r²SCAN gives orthorhombic zinc titanium nitride [Pna2_1, no. 33] a formation energy of -1.06 eV/atom.
r2SCAN+rVV10 predicts that tetragonal Mg2TeS [I-42d, no. 122] has a formation energy of -1.31 eV/atom.
r²SCAN predicts that orthorhombic CaB2S4 [Cccm, no. 66] has a formation energy of -1.06 eV/atom.
r²SCAN predicts that monoclinic silver bismuth tungstate [C2/m, no. 12] has a formation energy of -1.89 eV/atom.
r2SCAN+rVV10 predicts that monoclinic Ba2ZnAsN [P2_1/m, no. 11] has a formation energy of -0.97 eV/atom.
r²SCAN predicts that tetragonal zirconium titanium oxide (Zr2TiO6) [P4_2/mnm, no. 136] has a formation energy of -3.54 eV/atom.
r²SCAN gives rhombohedral barium strontium vanadium oxide (Ba2SrV2O8) [R3m, no. 160] a formation energy of -3.13 eV/atom.
r²SCAN gives Sr6YAl(BO3)6 [R-3] a formation energy of -3.15 eV/atom.
r²SCAN gives orthorhombic aluminium orthovanadate [Cmcm, no. 63] a formation energy of -2.84 eV/atom.
r²SCAN gives hexagonal lutetium gallium oxide (LuGaO3) [P6_3/mmc, no. 194] a formation energy of -2.97 eV/atom.
r2SCAN+rVV10 gives monoclinic cesium vanadium sulfide (CsVS2) [C2/c, no. 15] a formation energy of -1.35 eV/atom.
r2SCAN+rVV10 gives Ba2VS4 [P21/m] a formation energy of -1.91 eV/atom.
r2SCAN+rVV10 gives monoclinic copper magnesium indium selenide (CuMg2InSe4) [Cm, no. 8] a formation energy of -0.96 eV/atom.
r2SCAN+rVV10 gives Sr4PbI4 [C2/m] a formation energy of -1.54 eV/atom.
r²SCAN predicts that monoclinic rubidium scandium chromium oxide (RbScCr2O8) [C2/m, no. 12] has a formation energy of -2.37 eV/atom.
r2SCAN+U gives trigonal strontium cobalt fluoride (SrCo2F6) [P-31m, no. 162] a formation energy of -2.97 eV/atom.
r²SCAN gives villiaumite (sodium fluoride) a formation energy of -2.95 eV/atom. As measured, NaF (Fm-3m) has a formation enthalpy of -136 kcal/mol (from solid metal and gaseous halogen).
r2SCAN+U gives triclinic hafnium molybdenum oxide (Hf2MoO6) [P-1, no. 2] a formation energy of -3.21 eV/atom.
r²SCAN gives BaMgH4 [Cmcm] a formation energy of -0.50 eV/atom.
r²SCAN predicts that orthorhombic indium orthophosphate [Pnma, no. 62] has a formation energy of -2.25 eV/atom.
r²SCAN predicts that orthorhombic lead(II) zirconate [Pba2, no. 32] has a formation energy of -2.71 eV/atom.
r²SCAN predicts that orthorhombic cadmium selenate [Pmn2_1, no. 31] has a formation energy of -0.98 eV/atom. Experimentally, CdSeO4 (phase not stated) has a formation enthalpy of -633 kJ/mol (single crystal, 298 K).
r²SCAN predicts that orthorhombic beryllium polyphosphate [C222_1, no. 20] has a formation energy of -2.49 eV/atom.
r²SCAN predicts that Ti3WN4 [Pm-3m] has a formation energy of -1.44 eV/atom.
r2SCAN+rVV10 predicts that monoclinic zirconium pentatelluride [Cm, no. 8] has a formation energy of -0.53 eV/atom.
r²SCAN gives monoclinic bismuth orthoniobate [C2/c, no. 15] a formation energy of -2.28 eV/atom.
r²SCAN gives monoclinic Sr2EuSbO6 [P2_1/c, no. 14] a formation energy of -2.74 eV/atom.
r²SCAN gives LiInO2 [I41/amd] a formation energy of -1.95 eV/atom.
r²SCAN gives rooseveltite (bismuth orthoarsenate) a formation energy of -1.43 eV/atom. Measurements on BiAsO4 (phase not stated) find a formation enthalpy of -795.21 kJ/mol (298.15 K).
r²SCAN gives Ca3WN4 [Pmn21] a formation energy of -1.28 eV/atom.
r²SCAN gives monoclinic rubidium bismuth oxide (RbBiO2) [C2/c, no. 15] a formation energy of -1.47 eV/atom.
r²SCAN predicts that BaB2S4 [Cc] has a formation energy of -1.15 eV/atom.